DFT results

With r2SCAN+rVV10, we obtain for zinc blende GaN with Mg on 25% of the cation sites and Si on 25% of the cation sites (stress-free, one quasi-random Ga24Mg12Si12N48 cell) (remark: not checked against measurements) an energy above the wurtzite phase of 27.6 meV per formula unit. Calculations on tris(dimethylamino)(methyl)silane adsorbed on a-Si<sub>3</sub>N<sub>4</sub> surface bearing 4.3 NH<sub>2</sub> groups and 4.3 NH groups per nm² (1.16 nm² surface unit cell) with r2SCAN+rVV10 (remark: one patch of a glass that a learned potential made; the slab has a lower form) yield a difference in cell dipole moment, after minus before adsorption (positive if its positive end points outward) of 0.02 e Å, a ZPVE contribution to the adsorption energy of 0.05 eV and a ΔS<sub>ads</sub> (harmonic, 250 °C, 1 bar) of -199 J/(mol K). With harmonic transition-state theory on optB88-vdW//rev-vdW-DF2, we obtain for SiBr* → Br* + Si* on Si-precovered Mo(110) (14.3 Si atoms/nm²) (1.12 nm² surface supercell) (remark: the same calculation in rev-vdW-DF2 missed its lab check on clean surfaces' barriers; the surface itself rearranges; a lower path, on which other bonds change too, may exist) a log10 of the forward rate constant in s⁻¹ at 200 °C of 4.1, a log10 of the forward rate constant in s⁻¹ at 300 °C of 5.6 and a log10 of the forward rate constant in s⁻¹ at 400 °C of 6.7. With HSE06 on r2SCAN geometries, we obtain for an In atom (neighbours O at 2.09, 2.09, 2.10, 2.19 and 2.51 Å; nearest metal Zn at 3.16 Å; 4.92 Å from the defect) at an O vacancy (charge +1; the missing O was bonded to 2 In and 2 Zn; nearest metals In at 2.0 Å, Zn at 2.1 Å, In at 2.5 Å, Zn at 2.6 Å and Zn at 3.4 Å) in amorphous In-Zn-O with In:Zn = 1:5 (remark: a learned potential made the glass; it may ionize in a larger cell; this form is never the stable one in HSE06) a site-projected s spin magnetisation (PAW sphere) of 0.003 electrons, a n<sub>p</sub>↑ − n<sub>p</sub>↓ within the atomic PAW sphere of 0.001 electrons and a local d spin magnetization in the PAW sphere of 0.000 electrons. Calculations on a C atom (in C3H9AlNO; bonded to H, O and 2 C) of the adsorbed product of the step O-AlMe(OiPr)* + NH3 → O-Al(NH2)(OiPr)* + CH4 (earlier: AlMe2(OiPr) monomer binds at O-H and loses Me as CH4) on α-cristobalite SiO<sub>2</sub>(101) surface with 4.9 single silanol groups per nm² (at a coverage of 0.61/nm²) with HSE06 ΔSCF on r2SCAN+rVV10 geometries (remark: its lab check passed, but had no case like this; the product may have lower forms) yield a C 1s core ionization energy (relative to the vacuum level of the surface with no adsorbate, calibrated using one experimental peak) of 292.01 eV. Calculations on the reaction H2* → 2 H* on Ru(0001) precovered with 1.3 dmbd per nm² (1.59 nm² cell, dmbd: 2,3-dimethylbutadiene) with rev-vdW-DF2 (remark: not checked against measurements) yield a ΔE of reaction with adsorbates at infinite separation of -0.73 eV. Calculations on a surface O atom (bonded to O and 3 Hf; 1.4 Å below the adsorbate-free surface's top heavy atom) beside reacted F2 (split into 2 × F (on Hf)) on hydroxylated (-111) face of monoclinic-phase HfO<sub>2</sub> bearing 2.3 terminal and 2.3 bridging OH groups per square nanometer (at a coverage of 0.76/nm²) with HSE06 ΔSCF on r2SCAN+rVV10 geometries (remark: its lab check passed, but had no case like this; other products may be lower; less sure, as electrons probably drifted into a level that the hole pulls down) yield an O 1s core ionization energy (relative to the vacuum level of the surface with no adsorbate, calibrated using one experimental peak) of 538.30 eV and an O 1s BE shift from the substrate signal of 3.10 eV. With r2SCAN meta-GGA, we obtain for Al vacancy (V<sub>Al</sub>) diffusion in NiAl (Pm-3m, No. 221) (self-diffusion, chemical potentials bounded by the elemental phases or spontaneous vacancy formation, competing compounds not considered) (remark: this method missed its lab check; an upper bound; diffusion in real samples may be far faster) an activation energy of diffusion with equilibrium vacancies, Ni-rich of 3.00 eV and an activation energy of diffusion with equilibrium vacancies, Al-rich of 4.06 eV. Calculations on the reaction Be (adatom) + Ga (top layer) → Be (top layer) + Ga (adatom) (an adatom's exchange into the top layer) on clean GaP (110) (surface cell area 1.25 nm²) with rev-vdW-DF2//r2SCAN+rVV10 (remark: not checked against measurements) yield a reaction energy of -0.98 eV. With DD-RSH-CAM, we obtain for Zn incorporated on the Ca sublattice in CaF<sub>2</sub> (Fm-3m, No. 225) (remark: this charge state isn't settled) a shortest Zn–F separation, defect charge +2 of 1.93 angstrom, a distance of the Zn atom from the lattice site, charge +2 of 0.61 angstrom, a shortest Zn–F separation, defect charge +1 of 2.01 angstrom, a distance of the Zn atom from the lattice site, charge +1 of 0.37 angstrom, a shortest Zn–F separation, defect charge 0 of 2.04 angstrom and a distance of the Zn atom from the lattice site, charge 0 of 0.01 angstrom. With r2SCAN meta-GGA, we obtain for an Al vacancy in Al<sub>2</sub>La (Fd-3m, No. 227) (remark: this method missed its lab check on diffusion in compounds) a diffusion barrier of 0.93 eV and an activation energy for diffusion (formation + migration), stoichiometric crystal at 300 °C of 2.31 eV. Calculations on a Zn atom (bonded to 4 O; 3.43 Å from the defect) at an O vacancy (charge 0; the missing O was bonded to 1 In and 2 Ga; nearest metals Ga at 1.4 Å, In at 1.7 Å, Ga at 2.9 Å, Zn at 3.3 Å and Ga at 3.4 Å) in amorphous In-Ga-Zn oxide (In:Ga:Zn = 1:2:1) with r2SCAN meta-GGA (remark: not checked against measurements; a learned potential made the glass; with the core hole its sign may differ) yield a Zn 1s binding energy shift in the initial-state approximation, relative to the Zn mean in the pristine film of 0.22 eV and an initial-state ΔBE(Zn 1s) vs. the same atom without the defect of 0.08 eV.